{"formula": "calcium aluminum silicide CaAl₂Si₂", "sg": "P3̄m1, trigonal", "case": "Zn substituting for Al, 1/12 substitution", "xc": "GGA-PBE", "ΔE_sub [eV]": 0.4}
{"formula": "tantalum niobium nitride TaNbN", "sg": "P31m, trigonal", "case": "O substituting for N (site 1 of 2), 1/9 substitution", "xc": "GGA-PBEsol", "ΔE_sub [eV]": -0.4}
{"formula": "W₂MoGe₂Si₄", "sg": "Cm, monoclinic", "case": "Ga substituting for Si (next to 2 Ge, 3 Mo, 3 Si and 2 W), 1/12 substitution", "xc": "vdW-DF-cx", "remark": "doubtful: it includes the strain energy of another functional's geometry", "ΔE_sub [eV]": 0.5}
{"formula": "antiperovskite Na₃OCl", "case": "S substituting for Cl, 1/8 substitution", "xc": "GGA-PBEsol", "ΔE_sub [eV]": 2.5}
{"formula": "titanium molybdenum sulfide TiMoS₄", "sg": "P6̄m2, hexagonal", "case": "Se substituting for S (next to 3 Mo), 1/16 substitution", "xc": "rev-vdW-DF2", "remark": "doubtful: it includes the strain energy of another functional's geometry", "ΔE_sub [eV]": 0.5}
{"formula": "potassium manganese oxide K₆MnO₄", "sg": "P6₃mc, hexagonal", "case": "In substituting for Mn, 1/4 substitution", "xc": "r²SCAN+rVV10", "remark": "doubtful: it includes the strain energy of another functional's geometry", "ΔE_sub [eV]": 1.0}
{"formula": "ordered Ge₀.₅Si₀.₅S₂", "sg": "I4̄, tetragonal", "case": "Ga substituting for Ge, 1/5 substitution", "xc": "GGA-PBE", "ΔE_sub [eV]": 0.4}
{"formula": "barium nitride Ba₃N", "sg": "P6₃/mcm, hexagonal", "case": "Sr substituting for Ba, 1/18 substitution", "xc": "GGA-PBEsol", "ΔE_sub [eV]": 0.0}